r²SCAN+rVV10 gives the C$_{4}$H$_{14}$F$_{2}$N$_{2}$O$_{10}$P$_{2}$U$_{2}$ (100) surface (space group P$\bar{1}$, no. 2) (terminated by O over a half-occupied layer of F and H) a surface energy of 0.33 J/m².